| compound | symmetry | system | functional | remark | result |
|---|---|---|---|---|---|
| LaYAgCu(110) surface | F4̄3m | slab thickness = 7.6 Å | MS-PBEl | doubtful: it includes the strain energy of another functional's geometry | surface energy σ 0.90 J/m² |
| NbW₄S₁₀ | Cm | nanosheet, 1L | r²SCAN+D3(BJ) | - | mean NN distance 2.408 Å; height difference Δz between the highest and lowest atoms 3.127 Å; a-axis lattice constant 3.211 Å; b lattice parameter 27.85 Å |
| TiRhAs | F4̄3m | - | GGA-PBEsol | - | formation energy -0.91 eV/atom |
| ErCoC | P4₂/mmc | - | GGA-PBEsol | - | a-axis lattice constant 3.577 Å; c-axis length 6.687 Å; theoretical density 9.245 g/cm3; mean NN distance 2.008 Å; average distance between C and its 2 nearest neighbours 1.789 Å |